First-principles data

Formula  Symmetry  System  Functional  Remark  Result
rhombohedral Sb2Te3  R-3m  +0.8% uniaxial strain along [1-100]  DFT-LDA  -  energy relative to the unstrained cell 0.336 meV/atom; uniaxial stress, positive in tension 0.435 GPa
monoclinic Sr4As2ClBr  P2/m  under biaxial strain of +2% in the (100) plane  rev-vdW-DF2  -  energy relative to the unstrained cell 4.977 meV/atom; mean in-plane stress, positive in tension 1.206 GPa
monoclinic Ga7Sn3  C2/m  -  BEEF-vdW  -  formation energy 0.04 eV per atom
triclinic Hf2S4BrCl3  P1  -  HISS  doubtful: it includes the strain energy of another functional's geometry  energy of mixing from HfS2Br2 and HfS2Cl2 in the P-1 structure 1.913 meV/atom